Simulation summary

Crystal & Case & Theory & Remark & E$_a$(from adsorbed state, 250 °C) in the Arrhenius rate law [eV] & log10(k/s⁻¹) from the adsorbed state at 250 °C & lg(k$_{rev}$/s⁻¹), T = 250 °C & log10 γ (γ = reaction probability per collision) at 250 °C \\
\hline
OH-terminated amorphous Al$_2$O$_3$ (7.2 OH nm⁻²) & reaction [C4H9O3P]H* + Ru(EtCp)2 → [C4H9O3P]Ru(EtCp)* + EtCpH (Ru(EtCp)2 = bis(ethylcyclopentadienyl)ruthenium) at a full inhibitor layer of butylphosphonic acid (bound by BuPO3H2 + OH* → PC4H10O3* + H2O; 5.4 per nm²), 1.11 nm² cell, gas at 10 Pa & transition-state theory on HSE06-D3(BJ)//r2SCAN+rVV10 & not checked against measurements; an unconfirmed saddle; one patch of a glass that a learned potential made; the reference layer relaxed to a lower form; the slab has a lower form; with estimated vibrations & 4.01 & -26.7 & 7.9 & -39.0 \\